First-principles data

RPBE at r²SCAN's lattice run on diamond (carbon), (H_i–H_i) defect complex, charge 0, C3v symmetry, local vibrational mode: the 2nd highest of 3, shared by the defect's H and H finished: harmonic vibrational frequency = 3562 cm⁻¹
r²SCAN+rVV10 run on low-cristobalite SiO2(101) (single-silanol coverage: 4.9 nm⁻²), band of the bend of OH bonded to Si (mixed with the Si-O stretch of OH bonded to Si; the 2nd highest in wavenumber of 3 such; 4 modes per cell) at the reacting site after the step Hf-O-H* + ZrCl4 → Hf-O-ZrCl3* + HCl (earlier: HfCl4 binds at O-H and loses Cl as HCl, then H2O replaces the grafted group's Cl with OH, releasing HCl (three times)), lateral cell size 1.6 nm² (remark: such values missed their lab check in r2SCAN+rVV10; the product may have lower forms) finished: intensity-weighted band center in the harmonic approximation = 932 cm⁻¹, harmonic wavenumber after deuteration (H → D) = 716 cm⁻¹
HSE06 at r²SCAN's lattice run on 4H-silicon carbide [P63mc], (O_i–C_i) defect complex, 4H polytype, charge +2, Cs symmetry, local vibrational mode: the 2nd highest of 6 found about its light atoms (remark: further local modes may be missing) finished: harmonic vibrational frequency = 1122 cm⁻¹
rev-vdW-DF2 run on pristine Ru(0001) slab, band of the symmetric Si-C stretch of CH3 bonded to Ru and Si (mixed with the skeletal bend at Ru bonded to C, 9 Ru and Si; one mode per cell) at the reacting site before the step Cl* + SiMe3* → SiMe3Cl (earlier: SiMe3Cl dissociates at its bond to Cl), lateral cell size 1.0 nm² (remark: such values missed their lab check in r2SCAN+rVV10) finished: harmonic frequency = 559 cm⁻¹
DFT (PBEsol) run on Si(110) slab with H atoms on the remaining surface sites, band of the Si-H stretch of SiH bonded to two Cl and Si (one mode per cell) at the reacting site after the step SiH2Cl2(g) → SiHCl2* + H* (at two bonded surface atoms (bare Si and bare Si)), lateral cell size 1.3 nm² (remark: the product may have lower forms) finished: harmonic frequency = 2165 cm⁻¹
rev-vdW-DF2 run on bare Cu(111), band of the in-plane vibration of H bonded to three Cu (the higher in wavenumber of 2 such; one mode per cell) at the reacting site after the step aniline → NHPh* + H* (aniline dissociates at a bond to H), 0.9 nm² cell (remark: such values missed their lab check in r2SCAN+rVV10; the product may have lower forms) finished: harmonic frequency = 820 cm⁻¹
ωB97X-D3(BJ) run on gaseous OsH3⁺, triplet, cation of: osmium trihydride finished: harmonic frequency ω_1 (of 6 modes, lowest first) = 187 cm⁻¹, harmonic frequency ω_2 (of 6 modes, lowest first) = 211 cm⁻¹, harmonic frequency ω_3 (of 6 modes, lowest first) = 725 cm⁻¹, harmonic frequency ω_4 (of 6 modes, lowest first) = 2321 cm⁻¹, harmonic frequency ω_5 (of 6 modes, lowest first) = 2356 cm⁻¹, harmonic frequency ω_6 (of 6 modes, lowest first) = 2370 cm⁻¹
HSE06 at r²SCAN's lattice run on alpha-alumina [R-3c], (O_i–Cl_O) defect complex, charge +1, C1 symmetry, local vibrational mode: the only one, mainly a stretch of O-O (remark: its lab check passed, but had no case like this; the structure may be metastable in r2SCAN) finished: harmonic vibrational frequency = 1237 cm⁻¹